{"compound": "isolated neutral Ge–Sn atom pair", "system": "energies in the center-of-mass system, classical scattering by the repulsive branch of the lowest state identified", "method": "scalar-relativistic ωB97M-V", "remark": "not checked against measurements", "MTCS at 100 eV [Å²]": 4.50, "MTCS at 300 eV [Å²]": 2.92, "MTCS at 1000 eV [Å²]": 1.64, "MTCS at 3000 eV [Å²]": 0.856}
{"compound": "bare TiN(100)", "system": "reaction Ru(tmm)(CO)3 → Ru(tmm)(CO)2* + CO* (Ru(tmm)(CO)3 = tricarbonyl(trimethylenemethane)ruthenium) at a full inhibitor layer of hexanethiol (bound by HexSH → C6H13S* + ½ H2; 5.6 per nm²), less one molecule per cell,, 1.78 nm² cell", "method": "rev-vdW-DF2//r2SCAN+rVV10", "remark": "not checked against measurements; a higher saddle may lie on the way; from a constrained structure, not a true saddle; its electronic state is in doubt", "activation barrier relative to the adsorbed state [eV]": 2.63}
{"compound": "Y-doped polar orthorhombic Hf0.5Zr0.5O2 (Pca2₁) with Y on 12.5% of cation sites and charge-compensating vacancies on 3.12% of O sites", "system": "zero pressure, single Hf14Zr14Y4O62 SQS realization, uniform (no nucleation or domain walls) switching via Pbcm with through-plane O displacement past the cations", "method": "DFT-PBEsol", "remark": "the same calculation in r2SCAN+rVV10 missed its lab check; real films switch at far lower fields", "theoretical intrinsic coercivity from the steepest slope of the polarization-reversal path, forward [MV/cm]": 21.4, "intrinsic coercive field from the maximum slope of the switching path, backward [MV/cm]": 28.5}
{"compound": "amorphous In-Ga oxide (In:Ga = 2:1)", "system": "In atom (neighbours O at 2.10, 2.21, 2.22, 2.22 and 2.33 Å; H at 1.88 Å; nearest metal Ga at 3.04 Å; 1.88 Å from the defect) at an O vacancy holding two H (charge 0; as two H on metals; the missing O was bonded to 3 In and 1 Ga; nearest metals Ga at 1.9 Å, In at 2.2 Å, In at 2.3 Å, In at 2.5 Å and In at 3.4 Å)", "method": "DFT-r2SCAN", "remark": "not checked against measurements; a learned potential made the glass; with the core hole its sign may differ", "initial-state contribution to the In 1s binding energy shift from the average over In atoms in the defect-free film [eV]": 0.55, "initial-state chemical shift of the In 1s XPS binding energy from the same atom's defect-free value [eV]": 0.06}
{"compound": "an extra C atom in amorphous TaN", "system": "in one cell, at the highest saddle of the easiest endless path, with nearby atoms N 1.87, Ta 2.04, Ta 2.05, Ta 2.20 Å away, without zero-point energy", "method": "DFT-r2SCAN", "remark": "not checked against measurements; a most stable site has a host atom moved to another place, and a lower one may have been missed; for H in metallic glasses such barriers are mostly above the measured ones; a learned potential made the glass", "diffusion activation energy [eV]": 3.87}
{"compound": "interstitial hydrogen in amorphous indium gallium zinc oxide (In:Ga:Zn = 1:3:2)", "system": "number of atoms: 168, sample index: 6, Fermi level: CBM, reference: ½H2", "method": "HSE06 (relaxed in HSE06)", "remark": "a learned potential made the glass; the activation energy is too high, to judge by measurements", "ΔE_f(min) + ΔE_m(long-range) for charge state +1 [eV]": 0.73}
{"compound": "β-Si3N4", "system": "Pt_Si, charge +1, spin 1/2, about Cs symmetry, nucleus: N with 2 Si at 1.74 Å and 1 Pt at 1.84 Å, 1.84 Å from the atom with the most spin", "method": "DD-PBE0 on HSE06 geometries", "¹⁴N Fermi contact hyperfine constant [MHz]": 11.9, "nitrogen-14 anisotropic hyperfine parameter (A∥ − a)/2 [MHz]": 8.19, "C_Q(¹⁴N) [MHz]": -1.53, "spin-up minus spin-down electron count in the atom's Voronoi cell [electrons]": 0.097}
{"compound": "clean Co(0001)", "system": "Cl atom (bonded to Mo, and to 2 Co of the surface) of intact adsorbed MoO2Cl2, at a coverage of 1.19/nm²", "method": "PBEsol ΔSCF on r2SCAN+rVV10 geometries", "remark": "not checked against measurements; partly dissociated, with a bond stretched by over 18%; at best metastable, as a reacted form is lower", "Cl 2p3/2 core-electron binding energy shift (ΔCEBE) relative to Cl bound to Mo in an isolated MoO2Cl2 molecule once the adsorbate-free substrate's work function is added [eV]": -2.72}